DFT results

MnBi2GeS6 (R3), Sb substituting for Bi (site 1 of 2), 1 in 6 / r2SCAN meta-GGA (remark: not the ground state) / mean dopant–neighbour distance over the 6 closest atoms 2.765 Å
ramsdellite-type TiO2, Ca at the Ti position (CaTi), 25% Ca / DFT (PBEsol) / mean dopant–neighbour distance over the 6 closest atoms 2.297 Å / relative change in volume per atom 16.73 %
Ca6TaO8 (Fm-3m, no. 225), Sb at the Ca position (SbCa), 16.7% Sb / r2SCAN meta-GGA / mean dopant–neighbour distance over the 6 closest atoms 2.680 Å / relative change in volume per atom 9.808 %
NaCl-type GaTe, N at the Te position (NTe), 1 in 16 / r2SCAN meta-GGA / mean dopant–neighbour distance over the 6 closest atoms 2.739 Å / relative change in volume per atom -1.367 %
TaWMo2Se8 (Imm2, no. 44), Ga at the Mo position (GaMo), 1 in 4 / r²SCAN+D3(BJ) (remark: doubtful: the cells may differ in a second way, such as a distortion that only some of them made, so their differences needn't come from the stated change) / mean dopant–neighbour distance over the 6 closest atoms 2.599 Å
Magnéli phase Ti4O7, vanadium at the Ti position (site 4 of 4), 1 in 16 / r2SCAN meta-GGA (remark: doubtful: the cells may be in different spin or electronic states, so their differences needn't come from the stated change) / mean dopant–neighbour distance over the 6 closest atoms 2.040 Å / relative change in volume per atom -0.150 %
LiF (I4/mmm, no. 139), O at the F position (OF), under -1.6% of biaxial strain in the (001) plane, 12.5% O / DFT (PBEsol) (remark: doubtful: the cells may differ in a second way, such as a distortion that only some of them made, so their differences needn't come from the stated change) / mean dopant–neighbour distance over the 6 closest atoms 2.004 Å
TaSnPtS6 (P1, no. 1), vanadium at the Ta position, 1 in 4 / r²SCAN+rVV10 (remark: doubtful: the cells may differ in a second way, such as a distortion that only some of them made, so their differences needn't come from the stated change) / mean dopant–neighbour distance over the 6 closest atoms 2.470 Å / relative change in volume per atom -0.640 %